Computed values

DFT (r2SCAN) predicts that Y5Au2Sn [I4/mcm] has a ρλ product along the least favorable axis of 32.6 ×10⁻¹⁶ Ω m².

DFT (r2SCAN) gives Y2HfIr4Ga3 [P-4m2] a L* of 74, a CIE a* of 4, a CIELAB b* of -4 and a chroma C* of 6.

DFT (r2SCAN) gives TiCuSb [I4/mmm] an interband part of Im ε(ω) at a photon energy of 0.5 eV of 34, an interband part of Im ε(ω) at a photon energy of 0.75 eV of 30, an interband part of Im ε(ω) at a photon energy of 1 eV of 26, an interband part of Im ε(ω) at a photon energy of 1.25 eV of 24, an interband part of Im ε(ω) at a photon energy of 1.5 eV of 22 and an interband part of Im ε(ω) at a photon energy of 2 eV of 16.

DFT (r2SCAN) predicts that Sc6Ag5In [Cmmm] has a shear modulus μ of 36.2 GPa, an elastic modulus of 95.1 GPa, a Poisson's ratio ν of 0.32, a crystallographic density Dx of 6.28 g/cm³, a K of 85.9 GPa and a universal anisotropy index A^U of 1.2.

DFT (r2SCAN) predicts that Ta2Pd3Pt2 [C2/m] has a Re(ε) at 633 nm of 13 and an imaginary part of the dielectric function at 633 nm of 25.

DFT (r2SCAN) predicts that Na7O2Br3 [I4/mmm] has an E_above_hull of 1 meV per atom, an E_coh per atom of 3.03 eV/atom and a crystallographic density Dx of 2.96 g/cm³.

DFT (r2SCAN) predicts that Sc6Mg5Al [Cmmm] has an elastic constant C44 of 65.8 GPa, an elastic constant C55 of 65.6 GPa and an elastic constant C66 of 15.1 GPa.

r2SCAN+rVV10 predicts that CaLaAgSe3 [P2_1/m] has a VBM-referenced center of mass of the occupied Se 4p partial DOS of -2.22 eV.